Calculated properties

Calculations on the reaction Mg (adatom) + Ga (top layer) → Mg (top layer) + Ga (adatom) (incorporation of an adatom) on clean (110) surface of GaAs (periodic surface cell, 1.35 nm²) with r²SCAN+rVV10 (remark: not checked against measurements) yield an incorporation energy (negative if favorable) of -0.40 eV. Calculations on the reaction Si (adatom) + Ga (top layer) → Si (top layer) + Ga (adatom) (incorporation of an adatom) on clean (110) surface of GaSb (periodic surface cell, 1.58 nm²) with rev-vdW-DF2//r²SCAN+rVV10 (remark: not checked against measurements) yield an incorporation energy (negative if favorable) of -0.77 eV. Calculations on the reaction Be (adatom) + Al (top layer) → Be (top layer) + Al (adatom) (incorporation of an adatom) on clean AlAs(110) (1.36 nm² cell) with r²SCAN+rVV10 (remark: not checked against measurements) yield an incorporation energy, negative if favourable of -0.91 eV. With HSE06-D3(BJ)//r²SCAN+rVV10, we obtain for the reaction Zn (adatom) + Ga (top layer) → Zn (top layer) + Ga (adatom) (incorporation of an adatom) on pristine GaP(110) (slab area 1.25 nm² per cell) (remark: not checked against measurements) an incorporation energy, negative if favourable of -0.26 eV. Calculations on the reaction Mg (adatom) + Al (top layer) → Mg (top layer) + Al (adatom) (incorporation of an adatom) on clean (110) surface of AlAs (periodic surface cell, 1.36 nm²) with RPBE//r²SCAN+rVV10 (remark: not checked against measurements) yield an incorporation energy (negative if favorable) of -0.22 eV.